Simulation summary

Pt14PdMo (P4/mmm) by DFT (r2SCAN) -> formation energy from the elements -0.10 eV atom⁻¹
Pd7Ca3Ge4 (C2/m) by DFT (r2SCAN) -> per-atom electron population of the occupied Pd(4d) states 9.4, palladium 4d band centre (filled states only, Fermi level at zero) -3.34 eV, per-atom electron population of the occupied Ge(4s) states 1.5, germanium 4s band centre (filled states only, Fermi level at zero) -9.00 eV, per-atom electron population of the occupied Ge(4p) states 3.1, germanium 4p band centre (filled states only, Fermi level at zero) -3.32 eV
FeCeSi2 (P-1) by DFT (r2SCAN) -> C11 210 GPa, C12 45.2 GPa, C13 43.6 GPa, C22 203 GPa, C23 29.6 GPa, C33 168 GPa
ScZr2NiIr2Al3 (Amm2) by DFT (r2SCAN) -> total DOS at the Fermi energy calculated with SOC 0.59 per eV per atom, binding energy per atom relative to free atoms (SOC included) 5.71 eV atom⁻¹